Calculated properties

Hf₂MnIr₂NiAl₂ (P-4m2, tetragonal) / r²SCAN (remark: without LO-TO splitting) / highest phonon wavenumber at q = 0 (without LO–TO splitting): 325 1/cm
Zn₅Se₄Te (Immm, orthorhombic) / PET-OMat-S (machine-learned potential) (remark: without LO-TO splitting) / highest phonon wavenumber at q = 0 (without LO–TO splitting): 162 1/cm
Y₄HfGe₃O₁₄ (R-3m, rhombohedral) / SevenNet-0+D3(BJ) (machine-learned potential) (remark: without LO-TO splitting) / highest phonon wavenumber at q = 0 (without LO–TO splitting): 767 1/cm
Pd₂NiSn (P4/mmm, tetragonal) / GAM (remark: without LO-TO splitting) / highest phonon wavenumber at q = 0 (without LO–TO splitting): 224 1/cm
Ga₆Te₂Se₃S (P3m1, trigonal) / r2SCAN+D3(BJ) (remark: without LO-TO splitting) / highest phonon wavenumber at q = 0 (without LO–TO splitting): 315 1/cm
IrCu₂Te₆ (P-31m, trigonal) / SevenNet-0 (machine-learned potential) (remark: without LO-TO splitting) / highest phonon wavenumber at q = 0 (without LO–TO splitting): 154 1/cm
Ga₂AlAs₃ (I-4m2, tetragonal), (001) in-plane biaxial strain of -2.4% / GFN1-xTB (tight binding) (remark: without LO-TO splitting) / highest phonon wavenumber at q = 0 (without LO–TO splitting): 351 1/cm
Be₃HgS₄ (P-43m, cubic) / PBEsol (remark: without LO-TO splitting) / highest phonon wavenumber at q = 0 (without LO–TO splitting): 556 1/cm
Ga₄AlInN₆ (Cmmm, orthorhombic), +0.8% uniaxial strain parallel to [001] / r²SCAN (remark: without LO-TO splitting) / highest phonon wavenumber at q = 0 (without LO–TO splitting): 700 1/cm
PbSn₂S₃ (P-3m1, trigonal), using the PbSn₂Se₃ cell parameters / vdW-DF2 (remark: without LO-TO splitting) / highest phonon wavenumber at q = 0 (without LO–TO splitting): 191 1/cm
MgAlBr₆ (Fm-3m, cubic) / MACE-MPA-0 (machine-learned potential) (remark: without LO-TO splitting) / highest phonon wavenumber at q = 0 (without LO–TO splitting): 233 1/cm
Mo₃GaC₂ (P6₃/mmc, hexagonal) / PET-OMat-S (machine-learned potential) (remark: without LO-TO splitting) / highest phonon wavenumber at q = 0 (without LO–TO splitting): 603 1/cm
La4AsS7 (P-4m2) / PBEsol (remark: without LO-TO splitting) / highest phonon wavenumber at q = 0 (without LO–TO splitting): 284 1/cm
RbGeCl₃ (R-3, rhombohedral) / PET-OMat-S (machine-learned potential) (remark: without LO-TO splitting) / highest phonon wavenumber at q = 0 (without LO–TO splitting): 291 1/cm
K₂WCl₄I₂ (I4/mmm, tetragonal) / PET-OMat-S (machine-learned potential) (remark: without LO-TO splitting) / highest phonon wavenumber at q = 0 (without LO–TO splitting): 320 1/cm
C₆HBr₂N₃O₆ (C2, monoclinic), under 1.5 GPa pressure / rVV10 (remark: without LO-TO splitting) / highest phonon wavenumber at q = 0 (without LO–TO splitting): 3158 1/cm
Fe₂Co₂Cu₅Au₃ (Cm, monoclinic) / PET-OMat-S (machine-learned potential) (remark: without LO-TO splitting) / highest phonon wavenumber at q = 0 (without LO–TO splitting): 256 1/cm
K₂MnF₅ (P4/mmm, tetragonal) / PET-OMat-S (machine-learned potential) (remark: not the ground state; without LO-TO splitting) / highest phonon wavenumber at q = 0 (without LO–TO splitting): 549 1/cm
Ru₄IrCu₃Al₈ (Amm2, orthorhombic) / PET-OMat-S (machine-learned potential) (remark: without LO-TO splitting) / highest phonon wavenumber at q = 0 (without LO–TO splitting): 394 1/cm
TaAgCu₄ (F-43m, cubic) / SevenNet-l3i5 (machine-learned potential) (remark: without LO-TO splitting) / highest phonon wavenumber at q = 0 (without LO–TO splitting): 348 1/cm
HfW2S8 (P-3m1) / rev-vdW-DF2 (remark: without LO-TO splitting) / highest phonon wavenumber at q = 0 (without LO–TO splitting): 519 1/cm
Y₂Au₅P₂ (P4/mmm, tetragonal) / PET-OMat-S (machine-learned potential) (remark: without LO-TO splitting) / highest phonon wavenumber at q = 0 (without LO–TO splitting): 361 1/cm
KNiSbBr2Cl4 (C2) / PBEsol (remark: without LO-TO splitting) / highest phonon wavenumber at q = 0 (without LO–TO splitting): 240 1/cm
KSeO₄ (P-1, triclinic) / MACE-MPA-0+D3(BJ) (machine-learned potential) (remark: without LO-TO splitting) / highest phonon wavenumber at q = 0 (without LO–TO splitting): 853 1/cm